Calculated properties

When gaseous InMe2(NHtBu) (name: (tert-butylamido)dimethylindium) is calculated with binary-encounter-Bethe (BEB) theory on G0W0 levels//ωB97X-D3(BJ) (remark: not checked against measurements), the total ionisation cross section σ_ion for 70 eV electrons is 26.0 Å², the total ionisation cross section σ_ion for 100 eV electrons is 25.2 Å², the total ionisation cross section σ_ion for 200 eV electrons is 20.0 Å², the total ionisation cross section σ_ion for 500 eV electrons is 11.8 Å² and the total ionisation cross section σ_ion for 1000 eV electrons is 7.21 Å². When the reaction HCl* → Cl* + H* on Ru/Si-terminated CsCl-type RuSi(110) precovered with 8.2 Cl per nm² (0.97 nm² cell) is calculated with RPBE//rev-vdW-DF2 (remark: the layer has a lower arrangement that the search missed; the surface itself rearranges; the layer rearranges into a higher form than its reference, and a lower one may exist; the search may have missed a lower arrangement of the layer), the TS energy vs. gas-phase reactant is 1.17 eV. We ran LAK on r2SCAN geometries on an O atom (bonded to 4 Zn; 3.15 Å from the defect) at an O vacancy holding one H (charge -1; as H on metal; the missing O was bonded to 1 Ga and 3 Zn; nearest metals Ga at 1.7 Å, Zn at 1.8 Å, Zn at 2.3 Å, Zn at 2.6 Å and Zn at 3.1 Å) in a-Ga-Zn-O (cation ratio Ga:Zn = 1:5) (remark: such values missed their lab check; a learned potential made the glass; it may ionize in a larger cell; metals trap two of the electrons, and in HSE06 such forms are almost never as stable as charge +1) and found that its ¹⁷O NMR quadrupolar coupling parameter C_Q is 2.69 MHz. When one triplet O2 molecule in glassy MgSiO3 (at one cell's bottleneck, in a ring of 4 Mg, 2 Si and 6 O atoms, centred 1.98 Å from the nearest atom of the undisturbed glass, closest contact O to Mg 2.11 Å) is calculated with r2SCAN on r2SCAN+rVV10 geometries (remark: not checked against measurements; a learned potential made the glass; bonds of the glass change; the search can miss sites where the gas takes an electron or reacts; counted from a lower form of the glass; the gas is partly an ion, which semilocal DFT favours), the gas permeation barrier, taken as the maximum insertion energy along the easiest path through the glass with respect to the free gas is 2.31 eV and the migration barrier from the lowest-energy site to the highest saddle point on the most favorable path through the glass is 2.35 eV. We ran r2SCAN+rVV10//rev-vdW-DF2 on the reaction PFO* → PO* + F* on Pt(111) (remark: the same calculation in rev-vdW-DF2 missed its lab check) and found that its activation energy from the adsorbed reactant is 1.24 eV. When 4H-SiC:Tl (P63mc, 1.56% of C sites, [Tl] = 7.6×10²⁰ cm⁻³) (periodic array of neutral dopants, site beside 4 Si (hexagonal), at the undoped r2SCAN lattice, site symmetry 3m, no spin-orbit coupling) is calculated with TASK on r2SCAN geometries (remark: not checked against measurements; another form is close in energy, and other methods may prefer it), the total magnetic moment per dopant is 1 Bohr magnetons, the on-site magnetic moment of thallium is 0.22 Bohr magnetons and the mag. moment on the atoms bonded to Tl is 0.19 Bohr magnetons. We ran DD-r2SCAN on a defect pair of a substitutional Ta impurity at the Hf site and a substitutional N impurity at the O site (Ta_Hf–N_O) in monoclinic hafnium dioxide (on the O site with 4 Hf neighbours at a mean 2.20 Å, net spin 0 μB at charge 0 and 1 μB at charge -1) (remark: such values missed their lab check) and found that its reorganization energy in charge state 0, from the optimized geometry of charge state -1 is 0.91 eV, its mean number of phonons emitted (Huang–Rhys factor) on relaxing in charge state 0 from the charge -1 geometry is 16, its energy of the effective phonon mode at charge 0, 1D configuration coordinate for the 0/-1 transition is 50 meV, its reorganization energy in charge state -1, from the optimized geometry of charge state 0 is 0.86 eV, its mean number of phonons emitted (Huang–Rhys factor) on relaxing in charge state -1 from the charge 0 geometry is 16 and its energy of the effective phonon mode at charge -1, 1D configuration coordinate for the 0/-1 transition is 47 meV. When a defect pair of the O self-interstitial and a substitutional Si impurity at the Zr site (O_i–Si_Zr) in monoclinic zirconium oxide [#14] (charge -1, spin 1/2, about C1 symmetry, nucleus: Zr with 8 O at 2.07 to 2.40 Å, 2.26 Å from the atom with the most spin) is calculated with r2SCAN on HSE06 geometries (remark: this charge is never the stable one; the isotropic part lacks core polarization; in a test radical the isotropic part was over 25% off the all-electron value), the Zr-91 spin-dipolar hyperfine constant A_dip (A∥ = A_iso + 2A_dip) is 0.38 MHz.